DFT results

heavily molybdenum-doped ZnO (P63mc, 6.25% of the zinc replaced, 2.6×10²¹ dopant atoms/cm³) (regularly spaced neutral dopants, constrained to the pristine r2SCAN cell, no SO coupling) was studied in HSE06 on r2SCAN geometries (remark: not checked against measurements; its carriers are neither clearly free nor bound), where its theoretical VBM-referenced mean energy of the in-gap impurity band (IB) for majority spin equals 1.55 eV, its theoretical E_bottom(in-gap impurity band, majority spin) − E_V equals 1.47 eV, its theoretical energy above E_v of the top of the majority-spin impurity band in the band gap equals 1.64 eV, its filling fraction of the dopant-induced majority-spin band in the gap equals 100 %, its weight of the majority-spin in-gap impurity states on the Mo site equals 74 % and its in-gap IB weight on the NN atoms of Mo (majority spin, ↑) equals 17 %.
hexagonal SiC (4H, P6₃mc) containing 7.6×10²⁰ B atoms/cm³ in place of 1.56% of the C atoms (r2SCAN cell dimensions of the dopant-free crystal, periodic neutral dopants, k site 4-fold coordinated by Si, local point group 3m, spin-orbit effects excluded) was studied in DFT (r2SCAN) (remark: not checked against measurements; another form is close in energy, and other methods may prefer it; its carriers are neither clearly free nor bound; the valence band edge is ill-defined), where its theoretical VBM-referenced mean energy of the in-gap impurity band (IB) for majority spin equals 0.09 eV, its theoretical E_bottom(in-gap impurity band, majority spin) − E_V equals -0.01 eV, its theoretical energy above E_v of the top of the majority-spin impurity band in the band gap equals 0.22 eV, its filling fraction of the dopant-induced majority-spin band in the gap equals 66 %, its weight of the majority-spin in-gap impurity states on the B site equals 15 % and its in-gap IB weight on the NN atoms of B (majority spin, ↑) equals 14 %.
Within HSE06 on r2SCAN geometries, InGaZnO4:Ti (R3m, 11.1% substitution on the In site, [Ti] = 1.4×10²¹ cm⁻³) (crystalline, separate Ga and Zn layers, periodic dopants (q = 0), undoped r2SCAN cell, w/o SOC) (remark: not checked against measurements) is found to have a theoretical VBM-referenced mean energy of the in-gap impurity band (IB) for majority spin of 2.93 eV, a theoretical E_bottom(in-gap impurity band, majority spin) − E_V of 2.86 eV, a theoretical energy above E_v of the top of the majority-spin impurity band in the band gap of 2.95 eV, a filling fraction of the dopant-induced majority-spin band in the gap of 100 %, a weight of the majority-spin in-gap impurity states on the Ti site of 87 % and an in-gap IB weight on the NN atoms of Ti (majority spin, ↑) of 5 %.
Within DFT (r2SCAN), cubic SiC (3C, F-43m) with 3.12% of the silicon atoms replaced by nitrogen (1.5×10²¹ cm⁻³) (neutral dopant in a 3m configuration, repeated periodically, cell clamped at the dopant-free r2SCAN lattice, SO coupling ignored) (remark: not checked against measurements; the valence band edge is ill-defined) is found to have a theoretical VBM-referenced mean energy of the in-gap impurity band (IB) for majority spin of 1.00 eV, a theoretical E_bottom(in-gap impurity band, majority spin) − E_V of 0.74 eV, a theoretical energy above E_v of the top of the majority-spin impurity band in the band gap of 1.13 eV, a filling fraction of the dopant-induced majority-spin band in the gap of 100 %, a weight of the majority-spin in-gap impurity states on the N site of 36 % and an in-gap IB weight on the NN atoms of N (majority spin, ↑) of 31 %.
Within LAK on r2SCAN geometries, P6_3mc GaN with a substitutional Ge_N concentration of 9.2×10²⁰ cm⁻³ (2.08% of N sites) (regularly spaced neutral dopants, constrained to the pristine r2SCAN cell, no SO coupling) (remark: not checked against measurements; the valence band edge is ill-defined) is found to have a theoretical VBM-referenced mean energy of the in-gap impurity band (IB) for majority spin of 0.68 eV, a theoretical E_bottom(in-gap impurity band, majority spin) − E_V of 0.57 eV, a theoretical energy above E_v of the top of the majority-spin impurity band in the band gap of 0.74 eV, a filling fraction of the dopant-induced majority-spin band in the gap of 100 %, a weight of the majority-spin in-gap impurity states on the Ge site of 29 % and an in-gap IB weight on the NN atoms of Ge (majority spin, ↑) of 23 %.
W-substituted SnO2 (P42/mnm, 2.08% of the Sn sublattice, dopant concentration 5.7×10²⁰ cm⁻³) (regularly spaced neutral dopants, constrained to the pristine r2SCAN cell, no SO coupling) was studied in LAK on r2SCAN geometries (remark: not checked against measurements), where its theoretical VBM-referenced mean energy of the in-gap impurity band (IB) for majority spin equals 1.42 eV, its theoretical E_bottom(in-gap impurity band, majority spin) − E_V equals 1.41 eV, its theoretical energy above E_v of the top of the majority-spin impurity band in the band gap equals 1.42 eV, its filling fraction of the dopant-induced majority-spin band in the gap equals 100 %, its weight of the majority-spin in-gap impurity states on the W site equals 70 % and its in-gap IB weight on the NN atoms of W (majority spin, ↑) equals 10 %.
Within DFT (r2SCAN), boron-doped 4H-SiC (P6_3mc) containing 3.0×10²¹ cm⁻³ of substitutional B_C (6.25% of that sublattice) (r2SCAN cell dimensions of the dopant-free crystal, periodic neutral dopants, k site 4-fold coordinated by Si, local point group 3m, spin-orbit effects excluded) (remark: not checked against measurements; another form is close in energy, and other methods may prefer it; its carriers are neither clearly free nor bound; the valence band edge is ill-defined) is found to have a theoretical VBM-referenced mean energy of the in-gap impurity band (IB) for majority spin of 0.07 eV, a theoretical E_bottom(in-gap impurity band, majority spin) − E_V of -0.31 eV, a theoretical energy above E_v of the top of the majority-spin impurity band in the band gap of 0.60 eV, a filling fraction of the dopant-induced majority-spin band in the gap of 77 %, a weight of the majority-spin in-gap impurity states on the B site of 25 % and an in-gap IB weight on the NN atoms of B (majority spin, ↑) of 25 %.
nitrogen-doped 4H-SiC (P6_3mc) containing 1.0×10²¹ cm⁻³ of substitutional N_Si (2.08% of that sublattice) (ordered neutral h-site dopants, 4 C neighbors, undoped-host lattice (r2SCAN), site sym. 3m, w/o SOC) was studied in TASK on r2SCAN geometries (remark: not checked against measurements; another form is close in energy, and other methods may prefer it), where its theoretical VBM-referenced mean energy of the in-gap impurity band (IB) for majority spin equals 1.10 eV, its theoretical E_bottom(in-gap impurity band, majority spin) − E_V equals 1.09 eV, its theoretical energy above E_v of the top of the majority-spin impurity band in the band gap equals 1.11 eV, its filling fraction of the dopant-induced majority-spin band in the gap equals 100 %, its weight of the majority-spin in-gap impurity states on the N site equals 34 % and its in-gap IB weight on the NN atoms of N (majority spin, ↑) equals 33 %.
Within DFT (r2SCAN), InP (F-43m) with 6.25% of the In atoms replaced by C (1.2×10²¹ cm⁻³) (periodic array of neutral dopants, at the undoped r2SCAN+rVV10 lattice, site symmetry 3m, no spin-orbit coupling) (remark: not checked against measurements; another form is close in energy, and other methods may prefer it) is found to have a theoretical VBM-referenced mean energy of the in-gap impurity band (IB) for majority spin of 0.33 eV, a theoretical E_bottom(in-gap impurity band, majority spin) − E_V of 0.16 eV, a theoretical energy above E_v of the top of the majority-spin impurity band in the band gap of 0.44 eV, a filling fraction of the dopant-induced majority-spin band in the gap of 100 %, a weight of the majority-spin in-gap impurity states on the C site of 24 % and an in-gap IB weight on the NN atoms of C (majority spin, ↑) of 24 %.
Within HSE06 on r2SCAN geometries, diamond (Fd-3m) with N on 0.781% of the C sites (1.4×10²¹ cm⁻³) (periodic array of neutral dopants, at the undoped r2SCAN lattice, site symmetry 3m, no spin-orbit coupling) (remark: not checked against measurements) is found to have a theoretical VBM-referenced mean energy of the in-gap impurity band (IB) for majority spin of 2.39 eV, a theoretical E_bottom(in-gap impurity band, majority spin) − E_V of 2.14 eV, a theoretical energy above E_v of the top of the majority-spin impurity band in the band gap of 2.55 eV, a filling fraction of the dopant-induced majority-spin band in the gap of 100 %, a weight of the majority-spin in-gap impurity states on the N site of 26 % and an in-gap IB weight on the NN atoms of N (majority spin, ↑) of 48 %.